First-principles data

Calculations on AlBSb2 [R3m] with r2SCAN yield a density of states within about 0.4 eV of the Fermi energy of 0.046 states/eV per atom.

With optB86b-vdW, we obtain for the point defect V_O^{×} (site 4 of 8) in GaLiMo2O8 [P-1] (24-site supercell, all Δμ = 0 relative to the elemental phases) (remark: doubtful: it includes the strain energy of another functional's geometry) a formation enthalpy of 4.53 eV.

With optB88-vdW, we obtain for ordered Sn0.5Ge0.5Se0.5Te0.5 [R3m] a m_e* of 0.28 m₀.

With PBEsol, we obtain for the (100) surface of Ni2B [I4/mcm] (9.9 Å film) a density of states within about 0.2 eV of the Fermi energy of 0.723 states/eV per atom.

With PBEsol, we obtain for the (100) surface of WTiSi2 [Imm2] (9.3 Å film) a density of states within about 0.2 eV of the Fermi energy of 0.532 states/eV per atom.

Calculations on the (11-20) surface plane of copper indium diselenide (CuInSe2) [R3m] (slab thickness = 8.2 Å) with LDA (remark: doubtful: it includes the strain energy of another functional's geometry) yield an E_surf of 0.45 J/m².

With PBE, we obtain for a neutral P vacancy (site 3 of 3) in In2PAs [Pmm2] (24-atom cell) a computed E_gap (HOMO-LUMO) of 0.000 eV.

With HSEsol, we obtain for a 2D form of ordered GaSe0.5S0.5 a computed energy gap of 2.90 eV.

Calculations on a sheet of 1T-HfSe2 [P-3m1] (3 layers) with PBE+D3(BJ) yield an average nearest-neighbor distance of 2.668 Å, a thickness between the outermost atoms of 15.35 Å and an average spacing between neighboring layers of 6.089 Å.

Calculations on Al2CoCu(1 1 0) surface [P4/mmm] (slab thickness = 4.0 Å) with r2SCAN (remark: doubtful) yield a vacuum work function of 4.69 eV.

With PET-MAD-S 1.6 (machine-learned potential), we obtain for a neutral Se vacancy (next to 3 W) in HfWS2Se2 [P3m1] (24-atom cell, from the pure elements) (remark: doubtful: it includes the strain energy of another functional's geometry) a formation enthalpy of 3.94 eV.

Calculations on a neutral Sb-on-Al antisite (site 3 of 3) in GaAl3Sb4 [P1] (32-atom cell, from the pure elements) with PBE yield a formation enthalpy of 1.65 eV.